Formula	Symmetry	System	Method	Result
MoReS4	-	sheet, -0.8% biaxial strain in its plane	DFT-PBE	D(E) averaged from about 0.2 eV below to about 0.2 eV above E_F 0.527 states/eV per atom; E_strain 1.242 meV atom⁻¹; average in-plane stress (tensile positive) -0.842 N/m
Ni3Al4	No. 12	uniaxially strained by -1.6% along [100]	EAM (force field)	E_strain 1.405 meV atom⁻¹; applied uniaxial stress (σ > 0 for tension) -1.924 GPa